DFT results

C2H7ClN4S [P21/c] / r²SCAN+SOC / valence spin splitting 0.00 meV / valence spin splitting coefficient α 0.00 eV Å / conduction spin splitting 0.00 meV / conduction spin splitting coefficient α 0.00 eV Å
S (sulfur) [P3121] / r²SCAN+rVV10 / electrons per atom (filled shells, S 3p) 4.1 / band centre from the valence band top (filled shells, S 3p) -3.65 eV
NaAl2O2(PO4) [C2/c] / DFT-r2SCAN / distance to the next valence band 0.14 eV
Nb4GaC2S [P-6m2] / DFT-r2SCAN / plasma frequency 4.51 eV / rms Fermi velocity 5.72 ×10⁵ m/s / resistivity times mean free path 14.7 ×10⁻¹⁶ Ω m² / lowest plasma frequency 1.90 eV / highest plasma frequency 5.35 eV / resistivity times mean free path along best axis 10.6 ×10⁻¹⁶ Ω m²
Li2Pr2Ge3 [Cmcm] / DFT-r2SCAN / reflectance (450 nm) 46 % / reflectance (550 nm) 49 % / reflectance (633 nm) 48 % / reflectance (650 nm) 47 %
K2BaCdBiSb [Pmc21] / r²SCAN+rVV10 / quadrupole coupling size (Sb) 313 MHz / highest NQR line (Sb) 83.8 MHz
BaB4S7 [Pmn21] / r²SCAN shifted to the HSE06 gap / refractive index at 589 nm (along a) 2.52 / refractive index at 589 nm (along b) 2.49 / refractive index at 589 nm (along c) 2.53
Ru2Sb3Te [Pm] / DFT-r2SCAN (remark: metallic, and in good metals electrons carry most of the heat) / bulk over shear modulus 1.49 / longitudinal sound speed 5.02 km/s / transverse sound speed 2.99 km/s / mean sound speed 3.31 km/s / Debye temperature 351 K / minimum lattice thermal conductivity 0.78 W/(m K)